{"formula": "In3Al3Sb5As", "sg": "P3m1", "xc": "GGA-PBEsol", "wavenumber of the lowest-lying optical phonon at the Brillouin zone centre (negative if imaginary) [cm-1]": 24.05, "average lattice thermal conductivity at room temperature [W/m·K]": 9.160, "phonon thermal conductivity κph in the plane normal to c at room temperature [W/m·K]": 10.97, "average lattice thermal conductivity of the isotopically pure crystal at room temperature [W/m·K]": 9.226}
{"formula": "TaNb3Au", "sg": "Cmmm, orthorhombic", "xc": "LDA", "remark": "doubtful: it includes the strain energy of another functional's geometry", "E_form [eV per atom]": -0.07}
{"formula": "Ti4NiCu", "sg": "P4/mmm, tetragonal", "xc": "PET-OMat-S (machine-learned potential)", "wavenumber of the lowest-lying optical phonon at the Brillouin zone centre (negative if imaginary) [cm-1]": 111.2}
{"formula": "La3NiAl5", "sg": "P-62m", "xc": "LDA", "density of states N(E) averaged over approximately EF ± 0.2 eV [states/eV per atom]": 0.706}
{"formula": "K2NaIrH6", "sg": "Fm-3m, cubic", "case": "+1.6% (110) biaxial strain", "xc": "DSH", "theoretical lowest direct band-gap energy E_dir [eV]": 5.854}
{"formula": "Li2AcAlTeSe2S", "sg": "P1", "xc": "PBE0", "theoretical E_gap [eV]": 3.46}
{"formula": "lithium niobate-type zinc metagermanate", "xc": "GGA-PBEsol", "theoretical lowest direct band-gap energy E_dir [eV]": 1.662}
{"formula": "Sc2InGaO6", "sg": "P-3m1, trigonal", "case": "-1% uniaxial deformation along [0001]", "xc": "SG4", "theoretical E_gap [eV]": 2.12}
{"formula": "Mg3Cd3HfO8", "sg": "C2/m, monoclinic", "xc": "r²SCAN+D3(BJ)", "ε∞ (isotropic average)": 3.936, "direction-averaged n(0)": 1.984}
{"formula": "Ba2LaNbO6", "sg": "I4/m, tetragonal", "case": "-0.8% uniaxial deformation along [100]", "xc": "MGGAC", "theoretical lowest direct band-gap energy E_dir [eV]": 3.900}
{"formula": "CdGaAlSeS2Te", "sg": "P1, triclinic", "xc": "HSE06", "theoretical E_gap [eV]": 2.55}
{"formula": "K5CuO2Te", "sg": "P4/mmm, tetragonal", "xc": "DD-r²SCANH", "theoretical lowest direct band-gap energy E_dir [eV]": 3.814}
{"formula": "Al4P3Sb", "sg": "R3m, rhombohedral", "xc": "HSE06", "theoretical lowest direct band-gap energy E_dir [eV]": 1.405}
{"formula": "Ag8Al", "sg": "I4/mmm, tetragonal", "case": "-3% (110) biaxial strain", "xc": "SevenNet-l3i5 (machine-learned potential)", "average volume per atom [Å³/atom]": 17.4}
{"formula": "Bi3AsSe3Te3", "sg": "R3m, rhombohedral", "xc": "PET-MAD-S 1.6+D3(BJ) (machine-learned potential)", "C44 [GPa]": 20.20, "Poisson's ratio (Voigt–Reuss–Hill average)": 0.272}
{"formula": "Ca6ZrS8", "sg": "Fm-3m, cubic", "xc": "r²SCAN", "wavenumber of the lowest-lying optical phonon at the Brillouin zone centre (negative if imaginary) [cm-1]": 108.1}
{"formula": "scheelite zirconium orthogermanate", "xc": "HSE06", "theoretical lowest direct band-gap energy E_dir [eV]": 5.949}
{"formula": "Sc3In3Sn2GeAl3", "sg": "P-1, triclinic", "xc": "GGA-PBEsol", "E_form [eV per atom]": -0.36}
{"formula": "ZrSi2", "sg": "Cmcm", "case": "+1.5% uniaxial strain along [100]", "xc": "WC", "theoretical E_gap [eV]": 0.00, "observed": "unstrained ZrSi2 (Cmcm): band gap 0 eV (metallic, no gap)"}
{"formula": "strontium hafnium oxide", "sg": "Cmcm, orthorhombic", "case": "+2% equibiaxial strain in (001), other strain components zero", "xc": "r²SCAN", "wavenumber of the lowest-lying optical phonon at the Brillouin zone centre (negative if imaginary) [cm-1]": -71.30, "ε∞ (isotropic average)": 4.073, "direction-averaged n(0)": 2.018}
{"formula": "PbWF6", "sg": "Fm-3m, cubic", "xc": "rSCAN", "remark": "doubtful: the average over energy may be far from the value at the Fermi level itself, and can even change the other way", "density of states N(E) averaged over approximately EF ± 0.2 eV [states/eV per atom]": 1.990}
{"formula": "Li3MoO3F3", "sg": "R3", "xc": "r²SCAN", "theoretical E_gap [eV]": 4.45}
{"formula": "SnGeSi", "sg": "C2/m, monoclinic", "case": "-2.4% equibiaxial strain in (100), other strain components zero", "xc": "GGA-PBEsol", "remark": "without LO-TO splitting", "ω_max(Γ) [cm-1]": 463}
{"formula": "Ga2Al2AsSb3", "sg": "R3m, rhombohedral", "xc": "r²SCAN+SOC", "theoretical E_gap [eV]": 0.00}